Simulation summary

FeC6H2O4N2·2H2O (space group P-1, No. 2), (100)-oriented surface, terminated by H (out of H2O) over HO (out of H2O) and O
functional: r2SCAN+rVV10
surface relaxation Δz of the outer H atoms (relative to the slab center, outward positive): 0.11 Å

Ge2SiO6 (space group C2/c, No. 15), (110)-oriented surface, terminated by O over Ge
functional: r²SCAN
surface relaxation Δz of the outer O atoms (relative to the slab center, outward positive): -0.50 Å

V5S8 (space group C2/m, No. 12), (11-1)-oriented surface, terminated by S over S and V
functional: r²SCAN
surface relaxation Δz of the outer S atoms (relative to the slab center, outward positive): 0.07 Å

In2Zr6N (space group Fm-3m, No. 225), (111)-oriented surface, terminated by Zr3In over N
functional: r²SCAN
surface relaxation Δz of the outer In atoms (relative to the slab center, outward positive): 0.15 Å
surface relaxation Δz of the outer Zr atoms (relative to the slab center, outward positive): -0.02 Å

MgCsH3 (space group R-3m, No. 166), (10-14)-oriented surface, terminated by a half-occupied layer of Mg2H2 over 2 H
functional: r²SCAN
surface relaxation Δz of the outer Mg atoms (relative to the slab center, outward positive): 0.02 Å
surface relaxation Δz of the outer H atoms (relative to the slab center, outward positive): 0.72 Å

Ti6ZnN4 (space group Cmcm, No. 63), (010)-oriented surface, terminated by 2 Ti over Zn
functional: r²SCAN
surface relaxation Δz of the outer Ti atoms (relative to the slab center, outward positive): -0.22 Å

SnBiBS4 (space group P2_1, No. 4), (100)-oriented surface, terminated by a half-occupied layer of S over B
functional: r2SCAN+rVV10
surface relaxation Δz of the outer S atoms (relative to the slab center, outward positive): 0.03 Å

TiLi3F6 (space group C2/c, No. 15), (310)-oriented surface, terminated by Li over Li2F3, 3 F, Li and LiF2
functional: r2SCAN+U
surface relaxation Δz of the outer Li atoms (relative to the slab center, outward positive): -0.65 Å